formula  space group  functional  polar optical phonon (POP) fraction of intrinsic hole scattering at 600 K [%]  AMSET peak σS² along the most favorable axis divided by σS² along the least favorable axis at equal p-type doping and 600 K  p-type PF_max (AMSET, best axis, 600 K) [μW/(cm K²)]  σ (p = 10¹⁹ cm⁻³, 600 K, AMSET) [S/cm]  μp from AMSET at 600 K and 10¹⁹ holes/cm³ [cm²/(V s)]
La2CaTe4  I-42d  AMSET without the carriers' screening of phonons (r²SCAN's bands fitted to HSE06's, with spin-orbit coupling)  98  1.4  8.1  18  12
HgCu2SiTe2S2  C2  AMSET without the carriers' screening of phonons (r²SCAN's bands fitted to HSE06's, with spin-orbit coupling)  96  2.1  28.4  73  45